With harmonic transition-state theory on RPBE//rev-vdW-DF2, we obtain for CH2C(CH2)OH(a) → CH2C(CH2)O(a) + H(a) on the Cu(111) facet a log10 k_fwd (s⁻¹) at 200 °C of 4.0, a log10 k_fwd (s⁻¹) at 300 °C of 5.5, a log10 k_fwd (s⁻¹) at 400 °C of 6.5 and a base-10 logarithm of the per-site reverse rate constant in s⁻¹ at 300 °C and unit coverages of 7.4.
Calculations on Zn on Ga's site in β-Ga2O3 (C2/m) (charge 0, spin 1/2, on the Ga site with 4 O at a mean 1.84 Å, about Cs symmetry, nucleus: Ga with 6 O at 1.92 to 2.08 Å, 2.05 Å from the atom with the most spin, mean of 2 alike) with DD-PBE0 on HSE06 geometries yield a ⁶⁹Ga quadrupolar coupling constant C_Q of 14.5 MHz and a local spin population from Voronoi analysis of -0.006 electrons.
With optB88-vdW//r2SCAN+rVV10, we obtain for (cyclopentadienyl)trimethoxohafnium adsorbed on a full inhibitor layer of acetic acid (bound by AcOH → C2H3O2* + ½ H2; 7.6 per nm²) on clean Ru(0001) (1.57 nm² cell) (remark: not checked against measurements) an energy change on adsorption of the intact molecule (negative if bound) of -0.69 eV.
With ωB97M-V//ωB97X-D3(BJ), we obtain for the gas-phase dissociation Ru(allyl)Cl(CO)⁺ → Ru(allyl)(CO)⁺ + Cl (remark: not checked against measurements) a D(0 K) of 2.66 eV.
Calculations on an O atom (of a hydroxyl; neighbours Zn at 2.03 Å (which has 4 O), In at 2.19 Å (5 O), Zn at 2.42 Å (5 O); H at 0.977 Å; 0.98 Å from the defect) at interstitial H (charge +1; as a hydroxyl; nearest metals Ga at 2.3 Å, Zn at 2.5 Å, Zn at 2.5 Å, In at 2.6 Å and Zn at 2.7 Å) in glassy InGaZnO4 with DFT (r2SCAN) (remark: such values missed their lab check; a learned potential made the glass) yield a ¹⁷O quadrupole coupling C_Q (eQV_zz/h) of -5.50 MHz and an electric-field-gradient (EFG) asymmetry η of 0.81.
With detailed balance with unit sticking on RPBE//rev-vdW-DF2, we obtain for surface-bound PF3 on (001)-oriented, Mo/N-terminated beta-phase Mo2N (remark: the same calculation in rev-vdW-DF2 missed its lab check on binding energies; some starts fell apart, so it may be short-lived) a log10 k_des(200 °C) in s⁻¹ of 9.0, a log10 k_des(300 °C) in s⁻¹ of 10.3 and a log10 k_des(400 °C) in s⁻¹ of 11.1.
Calculations on dissociative electron attachment to gas-phase WF4Cl yielding WF3Cl⁻ + F with PBE0-D3(BJ)//ωB97X-D3(BJ) (remark: not checked against measurements) yield a thermodynamic threshold energy at 0 K of 2.60 eV.
Calculations on the B_i defect in 4H-silicon carbide (P63mc) (4H polytype, charge +1, C3v symmetry) with DFT (r2SCAN) yield a mean separation of the defect's boron atom from 3 neighbouring carbon atoms of 1.741 Å and a net spin magnetic moment of 0 μB.
Calculations on the aqueous equilibrium [MoO3(C2O4)]²⁻ + C2H2O4 ⇌ [MoO2(C2O4)2]²⁻ + H2O (ligand, in any protonation state: oxalate) with ωB97M-V/SMD//B3LYP-D4 with no outer waters (remark: not checked against measurements, and ωB97M-V/SMD's mean absolute error on binding constants is 8.1 log units) yield a log K_eq at 25 °C of 9.6 and a standard reaction free energy ΔG° at 25 °C of -54.8 kJ mol⁻¹.
With r2SCAN molecular dynamics, we obtain for the recoil ejection of F from the surface of Si(100)(2×1) with Cl–Si–Si–Cl dimers after replacement of Cl by F to a coverage of 5.1 × 10¹⁴ atoms/cm² (kick along the outward normal to the F atom, which has 1 F-Si bond to the surface and lies 0.42 Å below the highest atom, 1.18 nm² cell at 0 K, one trajectory after a recoil of 6.879 eV) an upward displacement of the F atom at 6.75 fs of 0.53 Å, an upward displacement of the F atom at 14.92 fs of 1.06 Å, an upward displacement of the F atom at 25.41 fs of 1.58 Å, an upward displacement of the F atom at 36.51 fs of 2.02 Å and an upward displacement of the F atom at 52.93 fs of 2.53 Å.
Calculations on a C atom (bonded to H and 2 C, and to Mo of the surface; one of 4 alike) of intact adsorbed MgCp2 on clean Mo(110) (coverage 0.89 per nm²) with r2SCAN on r2SCAN+rVV10 geometries (remark: partly dissociated, with a bond stretched by over 18%) yield a ground-state Bader charge of C of -0.28 e, a final-state Bader charge of C, including the core-hole charge of -1.24 e, a ΔN_Bader of the adsorbate (core-hole state minus ground state, overestimates charge transfer) of 0.80 and a range of initial-state C 1s core-level shifts among like atoms (max − min) of 0.33 eV.
With HSE06 on r2SCAN+rVV10 geometries, we obtain for zb-ZnO:Mg with Mg on 8.33% of cation sites (stress-free, one quasi-random Zn44Mg4O48 cell) (remark: this method missed its lab check) a computed band gap (counting any defect levels) of 2.62 eV.
Calculations on the 180° polarization domain wall on (10-10) in wurtzite-structure MgSe (the zigzag inversion boundary IDB*, at +3% biaxial strain across the polar axis) with DFT (r2SCAN) (remark: not checked against measurements) yield a wall energy of 55.7 mJ/m², an areal energy barrier for rigid domain-wall motion by one step of 125.2 mJ/m² and a ΔP across the domain wall of 89.7 μC/cm².
Calculations on the reaction C6H6N* + H2O → aniline + OH* at a full inhibitor layer of aniline (bound by aniline + OH* → C6H6N* + H2O; 4.5 per nm²) on amorphous Al2O3 with 7.2 OH per nm² (1.11 nm² cell, gas at 10 Pa) with transition-state theory on ωB97M-V//r2SCAN+rVV10 (remark: r2SCAN+rVV10 missed its lab check on layers' densities and losses; one patch of a glass that a learned potential made; the slab has a lower form) yield a log10(k_des/s⁻¹) of the gaseous product at 250 °C of 12.9.
Calculations on an O atom (bonded to 2 In and 2 Ga; 3.32 Å from the defect) at an O vacancy (charge +2; the missing O was bonded to 1 In and 2 Ga; nearest metals Ga at 2.1 Å, In at 2.1 Å, Ga at 2.2 Å, Ga at 2.6 Å and Ga at 3.4 Å) in amorphous ternary oxide containing indium and gallium in a mole ratio of 1 to 2 with LAK on r2SCAN geometries (remark: such values missed their lab check; a learned potential made the glass; includes a lasting rearrangement of the glass) yield a ¹⁷O quadrupole coupling C_Q (eQV_zz/h) of -3.53 MHz.
With PBEsol ΔSCF on r2SCAN+rVV10 geometries, we obtain for a Sn atom (in C2H6NSn; bonded to N, and to 3 O of the surface) of the adsorbed product of the step O-H* + (O)2Sn(NMe2)2* → (O)3Sn(NMe2)* + HNMe2 (earlier: Sn(NMe2)4 binds at O-H and loses NMe2 as HNMe2, then the grafted group loses NMe2 as HNMe2 to another O-H) on SiO2 (amorphous, 4.1 surface OH per nm²) (coverage 0.69 per nm²) (remark: not checked against measurements; one small patch, and a learned potential made the glass; the surface is metastable, as it has a lower form; the product may have lower forms) a core-level Sn 3d5/2 binding-energy shift (relative to Sn bonded to 4 N in gaseous Sn(NMe2)4) of 1.83 eV.
Calculations on the gas-phase reaction HfCl3(NCO) → HfCl3 + NCO with a collision-limit estimate on ωB97M(2)//PBE0-D3(BJ) (remark: not checked against measurements) yield a log10 of an upper bound on the high-pressure rate constant in s⁻¹ at 200 °C of -39.1, a log10 of an upper bound on the high-pressure rate constant in s⁻¹ at 300 °C of -29.1 and a log10 of an upper bound on the high-pressure rate constant in s⁻¹ at 400 °C of -22.0.
Calculations on the gas-phase dissociative ionization e⁻ + TiMeCl3 → TiMeCl2⁺ + Cl + 2 e⁻ with CCSD(T)//ωB97X-D3(BJ) (remark: not checked against measurements; some of this molecule's thresholds have a large triples correction) yield a thermodynamic threshold energy at 0 K of 12.51 eV.
With RPBE + defect scattering theory, we obtain for the Ir_Nb defect in cubic niobium (Nb) (Im-3m) a dilute-limit defect resistivity per at.% of 1.88 μΩ cm per at.%.
With r2SCAN+rVV10//rev-vdW-DF2, we obtain for bond scission in adsorbed SiCl2F2 yielding SiCl2F* + F* on the Si/Ti-terminated (131) plane of the C54 polymorph of TiSi2 (Miller indices for a < b < c) (remark: not checked against measurements) a reaction energy for separately adsorbed reactants and products of -1.79 eV.
With DFT-PBEsol, we obtain for the band of the bend of SiH bonded to Ge and two Si (2 modes per cell) at the reacting site after the step SiH4(g) → SiH3* + H* (at the two atoms of one dimer (bare Si and bare Si)) on clean Si0.75Ge0.25(001)-2×1 (2.4 nm² cell) (remark: not checked against measurements; the product may have lower forms) an integrated IR absorption intensity per cell, polarised along the surface normal of 0.1 km/mol.
With DFT (r2SCAN), we obtain for the Si_La defect in A-type lanthanum oxide (charge -1) (remark: such values missed their lab check) an initial-state O 1s BE shift vs. the perfect crystal (avg. of 2 atoms, 1.7 Å from defect center) of 0.36 eV, an O 1s E_B(defective) − E_B(pristine) in the initial-state picture for an atom 1.8 Å from the defect centre of 0.59 eV, an O 1s E_B(defective) − E_B(pristine) in the initial-state picture for an atom 3.4 Å from the defect centre of -0.41 eV, an initial-state chemical shift of the oxygen 1s binding energy, referenced to the perfect host, for the atom with the 3rd highest value among 3 distinct kinds located 3.5 Å from the centre of the defect of -0.48 eV, an O 1s BE shift vs. defect-free bulk in the initial-state approximation (single atom 3.5 Å from the defect centre, 2nd highest in value of 3 environments at this distance) of -0.41 eV and an oxygen 1s initial-state core-level shift (CLS) in binding energy with respect to the pristine crystal, for the one atom with the highest value among 3 inequivalent types 3.5 Å from the center of the defect of -0.14 eV.
With RPBE//rev-vdW-DF2, we obtain for SiI3CH3(a) → SiI2CH3(a) + I(a) on the Si-terminated (110) face of Mo3Si a forward activation barrier from the adsorbed reactant of 0.04 eV and a TS energy vs. gas-phase reactant of -0.47 eV.
Calculations on the Mg_Si defect in orthorhombic silicon carbodiimide nitride (Si2CN4) (Aea2) with DD-RSH-CAM yield a transition level (−/4+) above E_v of 1.40 eV, a transition level (−/4+) below E_c of 6.07 eV, a double acceptor level (2−/−) above E_v of 2.58 eV and a double acceptor level (2−/−) below E_c of 4.89 eV.